Computed values

At the r2SCAN with HSE06 band edges level, a Zr-on-Y substitution in M'-TaYO₄ shows an emission linewidth at 300 K for hole capture by the 0 charge state of 0.63 eV.

At the r2SCAN level, an AuAgSr₂O₄(201) slab (space group C2/m) (top layer O, then Sr₂AgAuO₂, from the bulk band edges) shows a VBM depth below vacuum of 4.34 eV.

At the HSE06 level, a Sn₂PdRuNb₂(001) slab (space group I4̄2d) (top layer Nb₂Sn₂, then RuPd, from the bulk band edges) shows a VBM depth below vacuum of 4.84 eV.

According to r2SCAN with HSE06 band edges, a F-on-O substitution in SrZn₂As₂O₈ (space group P2₁/c) (site 4e at 0.42 0.21 0.57) has an emission linewidth at 300 K for hole capture by the -1 charge state of 0.68 eV.